MgGa2S4 [I-42m] by r2SCAN -> mean electron mass 0.26 m_e
Sr2AuGa4Al3 [P-4m2, #115] by r2SCAN -> mean interband ε2 from 800 to 2500 nm 27
Li2GaAlSe4 [I-4, #82] by HSE06 -> calculated least direct gap 3.59 eV, calculated band gap with spin-orbit coupling 3.51 eV
La2Ni2Zn [Immm, #71] by r2SCAN -> energy of formation -0.32 eV/atom